DFT results

amorphous SiCN:H with a hydrogen content of 39 at.% (simulation cell Si36N22C28H54), one CO2 molecule, lowest-energy solute site in one amorphous cell, centred 2.84 Å from the nearest atom of the solute-free host, minimum solute–host separation r(O–H) = 2.66 Å; r2SCAN+rVV10 (remark: not checked against measurements; the glass is a bond-switching model; for the intact gas, which may also react with the glass); solution energy E_sol (gas-phase reference, negative = bound): -0.43 eV; change in zero-point energy on dissolution: 0.01 eV
Al2Cu (space group I4/mcm), Zn_Cu defect, rich limits from the elemental reference phases or the onset of spontaneous vacancy formation, neglecting secondary compound phases; PBEsol on r2SCAN geometries (remark: not checked against measurements); heat of solution of bulk zinc at the Cu-rich limit: 0.57 eV; heat of solution of bulk zinc at the Al-rich limit: 0.05 eV
HfN (space group Fm-3m), Ru_N defect, rich limits from the elemental reference phases or the onset of spontaneous vacancy formation, neglecting secondary compound phases; optB86b-vdW on r2SCAN geometries (remark: not checked against measurements); heat of solution of bulk ruthenium at the Hf-rich limit: 4.03 eV; heat of solution of bulk ruthenium at the N-rich limit: 5.69 eV
ZrN (space group Fm-3m), Sn_Zr defect; PBEsol on r2SCAN geometries (remark: not checked against measurements); dissolution energy of Sn with elemental bulk Sn and Zr as reference states: 6.25 eV